First-principles data

Within r²SCAN, a (0 1 0)-oriented Ba$_2$ZnSn surface (P2$_1$/m, monoclinic) (12.0-Å-thick slab) is found to have a mean distance to the nearest neighbour of 3.151 Å, a distance between the film's outermost nuclei of 9.857 Å and a shortest distance between two atoms of 2.822 Å.